Calculated properties

Task: estimate the DFT (PBEsol) result for FeNTi₂ (space group R3̄m).
Answer: bulk modulus 190 GPa

Q: What does MACE-MPA-0 (machine-learned potential) give for Hf₂Sn (space group I4/mmm) (-1.5% biaxial strain in the (001) plane)?
A: The atomic volume is 21.3 A^3/atom.

Q: What does DFT (r2SCAN) give for Ca4N2Se (space group Cmcm)?
A: The directional harmonic mean hole mass ⟨1/mh*⟩⁻¹ is 1.198 m0.

Task: estimate the hybrid DFT (HSE06) result for AlAs₆In₅ (space group P31m).
Answer: calculated E_gap 0.81 eV

Q: What does GAM give for MoNb₂Pt (space group P4/mmm)?
A: The atomic volume is 16.9 A^3/atom.

Q: What does MACE-MPA-0 (machine-learned potential) give for C₄Mo₂TaV₃ (space group P3̄m1)?
A: The elastic tensor component C11 is 292.1 GPa, the elastic tensor component C12 is 81.41 GPa, the elastic tensor component C13 is 104.5 GPa, the elastic tensor component C33 is 352.1 GPa and the elastic tensor component C44 is -1145 GPa.

Q: What does DFT (LDA) give for Ag₃CuTi₄Zr₄ (space group Cm) (+1.5% biaxial strain in the (010) plane)?
A: The average DOS within approximately ±0.4 eV of the Fermi level is 0.920 states/eV per atom.

Task: estimate the hybrid DFT (HSE06) result for Cl₄Cu₄I₂KRb (space group Pm) (+4.5% biaxial strain in the (100) plane, other dimensions held).
Answer: calculated smallest valence-to-conduction band gap at the same k-point 3.349 eV, directional harmonic mean hole mass ⟨1/mh*⟩⁻¹ 4.742 m0, energy difference ΔE with respect to the unstrained lattice 6.554 meV atom⁻¹ and direction-averaged in-plane stress σip (positive for tension) 0.813 GPa

Task: estimate the HSE06+D3(BJ) result for C9H4Cl3IO (space group P-1) (at 6 GPa).
Answer: calculated smallest valence-to-conduction band gap at the same k-point 4.114 eV and directional harmonic mean hole mass ⟨1/mh*⟩⁻¹ 1.915 m0

Q: What does DFT (PBEsol) give for InO₃Sn (space group P3̄1m)?
A: The calculated smallest valence-to-conduction band gap at the same k-point is 1.175 eV.

Task: estimate the RPA@r2SCAN result for ZnPd2In (space group P4/mmm) (remark: doubtful: it includes the strain energy of another functional's geometry).
Answer: ΔE relative to Fm3̄m 7.63 meV atom⁻¹

Q: What does SevenNet-0 (machine-learned potential) give for MoCu2 (space group I4/mmm)?
A: The atomic volume is 13.2 A^3/atom.

Task: estimate the HSEsol result for Co₂Ru₃ (space group I4/mmm) (+2.4% uniaxial strain along [001]).
Answer: calculated E_gap 0.00 eV

Q: What does DFT (r2SCAN) give for CuV₄ (space group Fmmm) (at 12 GPa)?
A: The a-axis length is 3.015 Å, the lattice parameter b is 3.826 Å, the length of lattice vector c is 21.03 Å, the ρ is 7.317 g/cm^3, the average nearest-neighbor distance is 2.436 Å and the average Cu-site bond length (8 nearest neighbors) is 2.494 Å.

Task: estimate the hybrid DFT (HSE06) result for LiNOTi (space group Pmmn).
Answer: calculated smallest valence-to-conduction band gap at the same k-point 2.247 eV

Task: estimate the PET-OMAD-S (machine-learned potential) result for AlAsGa₆Sb₆ (space group Imm2).
Answer: lowest ω_opt(Γ) (< 0 if imaginary) 36.45 cm-1